- hexagonal Co₃Ge₂SiTi₃ (P6̄, No. 174): PBE density 6.726 g/cm³, mean distance to the nearest neighbour 2.424 Å, lattice constant a 6.114 Å, lattice constant c 3.765 Å, mean distance from Ge to its 9 nearest neighbours 2.524 Å, mean distance from Si to its 9 nearest neighbours 2.496 Å